First-principles data

Formula & Symmetry & System & Method & Remark & Formation energy [eV] \\
\hline
Mo$_2$P$_3$ & P-6m2 & P$_\text{i}^{0}$, in the phosphorus-rich limit, using a cell of 35 atoms & HSE06 hybrid DFT & doubtful: it includes the strain energy of another functional's geometry & 4.94 \\
Hf2Zr2TaSe10 & P-3m1 & neutral Ta-on-Zr antisite, 45-atom cell, from the pure elements & r2SCAN+D3(BJ) & - & 2.21 \\